DFT results

formula & symmetry & system & theory & result \\
\hline
Sc$_2$SbO & Pmmn & - & DFT (r2SCAN) & D$_{calc}$ 5.24 g/cm³; energy relative to the most stable decomposition products 45 meV per atom; cohesive energy of the solid 5.51 eV/atom; density of states at the Fermi level 0.40 per eV per atom \\
YB (yttrium boride) & R$\bar{3}$m & (0001) surface plane & r2SCAN+D4 & E$_{surf}$ 1.0 J/m2 \\
GeF$_2$ & P2$_1$2$_1$2$_1$ & - & DFT (r2SCAN) & magnetization M 0.0 μB per atom \\
Pr$_3$InO (praseodymium indium oxide) & Pm$\bar{3}$m & - & r2SCAN+rVV10 & D$_{calc}$ 7.37 g/cm³; energy relative to the most stable decomposition products -89 meV per atom; density of states at the Fermi level 0.45 per eV per atom \\
Sb$_2$TeS$_2$ & C2/m & - & r2SCAN+rVV10 & phonon mean-free-path at a normalised accumulated thermal conductivity of 0.5 at room temperature (Peierls–Boltzmann equation, r²SCAN) 8.1 nm; direction-averaged phonon thermal conductivity of the isotopically pure crystal at room temperature from the Boltzmann transport equation with r2SCAN 1.04 W/m·K; four-phonon scattering rate of heat-carrying phonons normalized to their total rate at room temperature (Boltzmann equation, r2SCAN functional) 19.5 %; largest principal value of the r2SCAN BTE lattice thermal conductivity tensor at room temperature 2.00 W/m·K \\
Cu2AlBSe4 & I-4 & (102) surface & DFT (r2SCAN) & E$_{surf}$ 0.5 J/m2 \\
AlAgSeS & I2$_1$2$_1$2$_1$ & start: r²SCAN, carriers: holes & G₀W₀@r2SCAN, with spin-orbit coupling where it matters, averaged at 300 K, over all directions & average effective mass of holes in one-shot GW 1.30 m0 \\
Ni$_2$HfSb (nickel hafnium antimonide) & P6$_3$/mmc & (10$\bar{1}$1) surface plane, without spin polarization & DFT (r2SCAN) & E$_{surf}$ 1.8 J/m2 \\
NiGaAlO4 & Imma & - & DFT (r2SCAN) & D$_{calc}$ 5.40 g/cm³; energy relative to the most stable decomposition products -11 meV per atom; cohesive energy of the solid 5.49 eV/atom \\
In$_3$Te (indium telluride) & R$\bar{3}$m & - & r2SCAN+rVV10 & atomic volume 29 Å^3/atom \\
ZrMoGe (zirconium molybdenum germanide) & Pnma & - & DFT (r2SCAN) & transport spin polarisation P$_t$ (negative for minority spin) 0.00 %; min. plasma freq. over all directions 2.51 eV; max. eigenvalue of the ω$_p$ tensor 3.31 eV; ρλ 22.9 10⁻¹⁶ Ω m²; best-axis resistivity scaling figure of merit ρ$_0$ × λ 18.9 10⁻¹⁶ Ω m²; ρ$_{0λ}$ along the worst transport axis 30.6 10⁻¹⁶ Ω m² \\
Ba3Sb2P & P-62m & - & phonons at Γ and the response to a field (r2SCAN) & low-frequency dielectric constant used as input to AMSET 13.3; polar phonon effective energy ħω_eff 19 meV \\